First-principles data

Ruddlesden-Popper Sr2TiO4 (I4/mmm) by revPBE+D3 -> maximum phonon frequency at Γ with the non-analytical term correction 721 cm^-1
orthorhombic WTe2 by r²SCAN+D3 (remark: the same as without the splitting, since it is a metal in r²SCAN+D3) -> maximum phonon frequency at Γ with the non-analytical term correction 240 cm^-1
Ti2InC MAX phase by r²SCAN+D4 (remark: the same as without the splitting, since it is a metal in r²SCAN+D4) -> maximum phonon frequency at Γ with the non-analytical term correction 637 cm^-1
rock salt CoO (Fm-3m) by r²SCAN+D3 (remark: D3 may have made this false; with HSE06's ε∞) -> maximum phonon frequency at Γ with the non-analytical term correction 572 cm^-1, LO phonon frequency at Γ 572 cm^-1 [measured: zone-centre LO phonon 552 cm⁻¹ (rock-salt, 298 K, IR reflectance)]
chalcopyrite CuGaS2 (I-42d) by HSE06+D3 -> maximum phonon frequency at Γ with the non-analytical term correction 415 cm^-1
α-MoO3 (Pnma) by B3LYP (remark: it relaxed far from the starting structure) -> maximum phonon frequency at Γ with the non-analytical term correction 1074 cm^-1
211 MAX phase Nb2AlC by HSEsol (remark: the same as without the splitting, since it is a metal in HSEsol) -> maximum phonon frequency at Γ with the non-analytical term correction 678 cm^-1
hcp Mg (P6_3/mmc) by revPBE (remark: the same as without the splitting, since it has no polar mode) -> maximum phonon frequency at Γ with the non-analytical term correction 244 cm^-1
alpha-Sn by vdW-DF-cx (remark: the same as without the splitting, since it has no polar mode) -> maximum phonon frequency at Γ with the non-analytical term correction 180 cm^-1 [measured: zone-centre LO phonon 197 cm⁻¹ (α-Sn, diamond structure, degenerate with TO)]
inverse spinel NiFe2O4 (Imma) by r²SCAN+D3 (remark: D3 may have made this false; with HSE06's ε∞) -> maximum phonon frequency at Γ with the non-analytical term correction 711 cm^-1
rock salt InTe by rVV10 (remark: the same as without the splitting, since it is a metal in rVV10) -> maximum phonon frequency at Γ with the non-analytical term correction 75.4 cm^-1
2H-SnS2 (P-3m1) by DFT-r2SCAN -> maximum phonon frequency at Γ with the non-analytical term correction 357 cm^-1
zinc-blende GaN (F-43m) by DFT-r2SCAN -> maximum phonon frequency at Γ with the non-analytical term correction 734 cm^-1, LO phonon frequency at Γ 734 cm^-1 [measured: zone-centre LO phonon 742 cm⁻¹ (zincblende)]
pyrope garnet Mg3Al2Si3O12 by r²SCAN0 -> maximum phonon frequency at Γ with the non-analytical term correction 1103 cm^-1
zinc-blende InSb (F-43m) by DFT-HSE06 -> maximum phonon frequency at Γ with the non-analytical term correction 189 cm^-1, LO phonon frequency at Γ 189 cm^-1 [measured: zone-centre LO phonon 197 cm⁻¹ (at liquid helium temperature, oscillatory photoconductivity)]
magnesium oxide MgO by DFT-PBEsol -> maximum phonon frequency at Γ with the non-analytical term correction 692 cm^-1, LO phonon frequency at Γ 692 cm^-1 [measured: zone-centre LO phonon 718 cm⁻¹ (NaCl type)]